Computed values

Formula	Symmetry	Case	Method	Remark	A_iso(¹⁷⁷Hf) [MHz]	¹⁷⁷Hf anisotropic hyperfine parameter b (A∥ = a + 2b) [MHz]
HfO2	Pca21	In on Hf's site, charge 0, spin 1/2, about C1 symmetry, nucleus: Hf with 7 O at 2.09 to 2.24 Å, 3.54 Å from the atom with the most spin	PBEsol on HSE06 geometries	a lower, rearranged state exists; the electron may be partly the host's own; the isotropic part lacks core polarization	-10.6	-0.26